DFT results

r²SCAN+rVV10 run on C4H6FN3Zn [I-42d] finished: mean electron mass = 2.80 m_e
r2SCAN run on KLiBe2As2 [P-3m1] finished: mean electron mass = 0.62 m_e
r²SCAN+U+rVV10 run on FeCrO2Cl2 [Pmm2] finished: mean electron mass = 9.10 m_e
r2SCAN run on Cs2BaHgF6 (cesium barium mercury fluoride) [Fm-3m] finished: mean electron mass = 0.69 m_e
r2SCAN run on Na2Al2As3 (sodium aluminum arsenide) [P2_1/c] finished: mean electron mass = 0.47 m_e
r²SCAN+rVV10 run on palladium dioxide (PdO2) [Cmce] finished: mean electron mass = 0.87 m_e
r2SCAN run on Li2Al2SeS3 [C2] finished: mean electron mass = 0.43 m_e
r²SCAN+U run on NiSb2F8 [C2/c] finished: mean electron mass = 21.00 m_e
r²SCAN+rVV10 run on KGeF3 [P2_1/m] finished: mean electron mass = 2.00 m_e
r²SCAN+U+rVV10 run on LiTl2VCl5 (lithium thallium vanadium chloride) [Cmc2_1] finished: mean electron mass = 0.69 m_e
r²SCAN+rVV10 run on lizardite Mg3Si2O5(OH)4 [P6_3cm] finished: mean electron mass = 0.52 m_e
r²SCAN+rVV10 run on FrBaNbS4 (francium barium niobium sulfide) [P2_1/m] finished: mean electron mass = 2.90 m_e
r²SCAN+rVV10 run on Cs4AgAuSb2 (cesium silver gold antimonide) [C2/m] finished: mean electron mass = 0.47 m_e
r²SCAN+U run on Ba3Co3(TeO6)(PO4)2 [P321] finished: mean electron mass = 0.62 m_e
r2SCAN run on Cu2MgSiTeSe3 [Cm] finished: mean electron mass = 0.18 m_e
r2SCAN run on CuCdZnF6 (copper cadmium zinc fluoride) [P-31c] finished: mean electron mass = 24.00 m_e
r2SCAN run on weberite-type La3TaO7 finished: mean electron mass = 1.80 m_e
r²SCAN+U run on Rb2NaVOF5 [I4mm] finished: mean electron mass = 18.00 m_e
r²SCAN+U run on Ba2VO4 [Pnma] finished: mean electron mass = 4.00 m_e
r2SCAN run on Cu3RhO6 [R3] finished: mean electron mass = 1.90 m_e
r2SCAN run on K3AgF6 (potassium silver fluoride) [P2_1/c] finished: mean electron mass = 12.00 m_e
r²SCAN+rVV10 run on C9H8Br2O3 [P21] finished: mean electron mass = 3.90 m_e
r²SCAN+rVV10 run on Hg2I3Cl [Pmm2] finished: mean electron mass = 0.23 m_e
r²SCAN+rVV10 run on K2LaHoS4 (potassium lanthanum holmium sulfide) [P2/m] finished: mean electron mass = 0.64 m_e
r²SCAN+rVV10 run on Ca3Bi2Te6 (calcium bismuth telluride) [R-3m] finished: mean electron mass = 0.49 m_e
r²SCAN+rVV10 run on C17H19IN2O [P-1] finished: mean electron mass = 2.70 m_e
r2SCAN run on Na2MgGeO4 [Pc] finished: mean electron mass = 0.42 m_e
r2SCAN run on Lu4MnS7 (lutetium manganese sulfide) [Cm] finished: mean electron mass = 0.56 m_e
r2SCAN run on Cu2TeSe3 [Cc] finished: mean electron mass = 0.57 m_e
r2SCAN run on Ag2CuPdF6 (silver copper palladium fluoride) [P2_1/c] finished: mean electron mass = 4.50 m_e
r2SCAN run on Mg2TeS4 [Fdd2] finished: mean electron mass = 0.44 m_e
r²SCAN+U run on K2CePuO4 [P2/m] finished: mean electron mass = 9.70 m_e